First-principles data

At the RPBE on rescaled r²SCAN geometries level, a freestanding (110) thin film (t = 0.76 nm) of Cu [No. 225] (6-atomic-layer film with current flowing along [1-10] at 300 K) (remark: not checked against measurements) shows a ballistic conductance per unit width at E − EF = -0.2 eV of 11.9 G₀/nm, a ballistic conductance per unit width at E − EF = -0.1 eV of 12.1 G₀/nm, a ballistic conductance per unit width at E − EF = +0.1 eV of 12.6 G₀/nm and a ballistic conductance per unit width at E − EF = +0.2 eV of 12.5 G₀/nm.
According to PBEsol on rescaled r²SCAN geometries, a freestanding (110) thin film (t = 0.72 nm) of ScAl3 [No. 221] (5 atomic layers, Al-terminated on both sides, ordered F adlayer of 4.2 atoms/nm² on the top surface, T = 300 K, transport along [001]) (remark: not checked against measurements) has a ballistic conductance per unit width at E − EF = -0.2 eV of 5.35 G₀/nm, a ballistic conductance per unit width at E − EF = -0.1 eV of 5.90 G₀/nm, a ballistic conductance per unit width at E − EF = +0.1 eV of 6.00 G₀/nm and a ballistic conductance per unit width at E − EF = +0.2 eV of 5.62 G₀/nm.
According to PBEsol + non-self-consistent spin-orbit coupling on rescaled r²SCAN geometries, a freestanding (11-20) thin film (t = 1.13 nm) of MoP [No. 187] (7-atomic-layer film with current flowing along [1-100] at 300 K) (remark: not checked against measurements; functionals differ widely on its moments) has a Sharvin conductance per unit width of 3.41 G₀/nm, a Sharvin conductance per unit cross section GSh/A of 0.235 ×10¹⁵ S/m², a Sharvin conductance per unit area relative to the bulk value of 0.380 and a conductivity relative to bulk at the same constant relaxation time of 0.120.
At the DFT-r2SCAN level, a freestanding (001) thin film (t = 1.77 nm) of NbAs [No. 109] (12 atomic layers thick, inequivalent surfaces, Nb-terminated top covered by an ordered oxygen overlayer at 8.3 atoms nm⁻², T = 300 K, current ∥ the less conductive in-plane ⟨100⟩ axis) (remark: not checked against measurements) shows a ballistic conductance per unit width at E − EF = -0.2 eV of 6.95 G₀/nm, a ballistic conductance per unit width at E − EF = -0.1 eV of 5.97 G₀/nm, a ballistic conductance per unit width at E − EF = +0.1 eV of 4.76 G₀/nm and a ballistic conductance per unit width at E − EF = +0.2 eV of 5.28 G₀/nm.
According to PBEsol + non-self-consistent spin-orbit coupling on rescaled r²SCAN geometries, a free-standing 3.13 nm thick (100) film of RuAl [Pm-3m] (21 atomic layers, both faces Al-terminated, 300 K, current along [011]) (remark: not checked against measurements) has a Sharvin conductance per unit width of 45.2 G₀/nm, a Sharvin conductance per unit cross section GSh/A of 1.12 ×10¹⁵ S/m², a Sharvin conductance per unit area relative to the bulk value of 0.839 and a conductivity relative to bulk at the same constant relaxation time of 0.826.
According to DFT-r2SCAN, a freestanding (100) thin film (t = 0.21 nm) of TiN [No. 225] (1 monolayer, 300 K, transport along [011]) (remark: not checked against measurements; magnetic here, unlike the bulk, perhaps spuriously; another spin state competes) has a ballistic conductance per unit width at E − EF = -0.2 eV of 1.79 G₀/nm, a ballistic conductance per unit width at E − EF = -0.1 eV of 1.56 G₀/nm, a ballistic conductance per unit width at E − EF = +0.1 eV of 0.880 G₀/nm and a ballistic conductance per unit width at E − EF = +0.2 eV of 0.923 G₀/nm.
According to DFT-r2SCAN, a freestanding (100) thin film (t = 1.85 nm) of Ag [No. 225] (9-atomic-layer film with current flowing along [011] at 300 K) (remark: not checked against measurements) has a Sharvin conductance per unit width of 20.6 G₀/nm, a Sharvin conductance per unit cross section GSh/A of 0.864 ×10¹⁵ S/m², a Sharvin conductance per unit area relative to the bulk value of 0.952 and a conductivity relative to bulk at the same constant relaxation time of 0.890.
At the PBEsol + non-self-consistent spin-orbit coupling on rescaled r²SCAN geometries level, a free-standing 0.22 nm thick (110) film of W [Im-3m] (1 atomic layer, 300 K, current along [1-1-1]) (remark: not checked against measurements) shows a Sharvin conductance per unit width of 8.34 G₀/nm, a Sharvin conductance per unit cross section GSh/A of 2.90 ×10¹⁵ S/m², a Sharvin conductance per unit area relative to the bulk value of 3.33 and a conductivity relative to bulk at the same constant relaxation time of 2.59.